[revPBE] AgCo (#166): magnetic moment per atom = 0.86 μ_B/atom
[PBE] Cs2AuMnCl6 (#164), pressure: 2 GPa: magnetic moment per atom = 0.40 μ_B/atom
[PBEsol] Li3Cu4NbO8 (#12), uniaxial strain ε = -1.2% along [001]: magnetic moment per atom = 0.13 μ_B/atom
[r2SCAN] HfMn6Ga6 (P6/mmm): magnetic moment per atom = 1.08 μ_B/atom